Within PBEsol ΔSCF on r2SCAN+rVV10 geometries, a Cl atom (bonded to Al, and to W of the surface) of intact adsorbed AlMe2Cl on clean (110) surface of tungsten (adsorption density 0.88 nm⁻²) (remark: not checked against measurements; at best metastable, as a reacted form is lower) is found to have a core-level Cl 2p3/2 binding-energy shift (relative to Cl bonded to Al in gaseous AlMe2Cl, after adding the adsorbate-free surface's work function) of -1.45 eV.
Within HSE06 ΔSCF on r2SCAN+rVV10 geometries, a Cl atom (bonded to Si, and to Hf of the surface; Cl-Si 2.14 Å, Cl-surface Hf 2.96 Å) of intact adsorbed SiMeCl3 on hydroxylated monoclinic HfO2(-111) surface (2.3 terminal OH/nm², 2.3 bridging OH/nm²) (adsorption density 0.76 nm⁻²) (remark: not checked against measurements; at best metastable, as a reacted form is lower) is found to have a core-level Cl 2p3/2 binding-energy shift (relative to Cl bonded to Si in gaseous SiMeCl3) of -1.33 eV.
A Cl atom (bonded to W, and to Ir of the surface; Cl-W 2.58 Å, Cl-surface Ir 2.40 Å) of intact adsorbed WOCl4 on Ir(111)-(2×2)-O (θ = 1/4, fcc sites) (adsorption density 0.98 nm⁻²) was studied in r2SCAN ΔSCF on r2SCAN+rVV10 geometries (remark: not checked against measurements; partly dissociated, with a bond stretched by over 18%; at best metastable, as a reacted form is lower; a bond of the surface opens), where its ΔBE(Cl 2p3/2) vs. Cl bonded to W in WOCl4(g) (adsorbate-free surface work function Φ added) equals -2.31 eV, its Cl 2p3/2 BE shift, initial-state part (adsorbate-free surface WF added, reference: Cl bonded to W in gas-phase WOCl4) equals 0.14 eV and its electronic relaxation part of the work-function-corrected chlorine 2p3/2 XPS shift vs. Cl attached to W in WOCl4 vapour (Φ of the adsorbate-free surface added) equals -2.45 eV.
A Cl atom (in Cl5Si2; bonded to Si; one of 5 alike) of the adsorbed product of the step O-H* + Si2Cl6 → O-Si(SiCl3)Cl2* + HCl (SiCl3 = trichlorosilyl) on hydroxylated wurtzite-phase ZnO(10-10) carrying 3.0 terminal and 3.0 bridging OH with 3.0 co-adsorbed H2O per nm² (adsorption density 0.75 nm⁻²) was studied in r2SCAN ΔSCF on r2SCAN+rVV10 geometries (remark: not checked against measurements; the product may have lower forms), where its Cl 2p3/2 BE shift (reference: Cl attached to Si in Si2Cl6 vapor) equals -1.47 eV, its initial-state contribution to the Cl 2p3/2 core-level shift relative to Cl bonded to Si in gas-phase Si2Cl6 equals -0.56 eV and its final-state contribution to the Cl 2p3/2 core-level shift relative to Cl bonded to Si in gas-phase Si2Cl6 equals -0.91 eV.